Computed values

HfO2 (Pca21), Ti on Hf's site, charge -1, spin 1/2, about C1 symmetry, nucleus: O with 2 Hf at 2.02 to 2.10 Å and 1 Ti at 2.10 Å, 2.1 Å from the atom with the most spin | r2SCAN on HSE06 geometries (remark: the electron may be partly the host's own) | ¹⁷O NQCC: 1.41 MHz | net spin within the atom's Voronoi cell: 0.007 electrons